First-principles data

formula & symmetry & case & method & longest distance from Rb to its first shell of neighbours [Å] & mean transverse strain [%] \\
\hline
RbAlP & C2/m, #12 & uniaxial [010] strain of -1.6% & HSE06 & 3.978 & 0.351 \\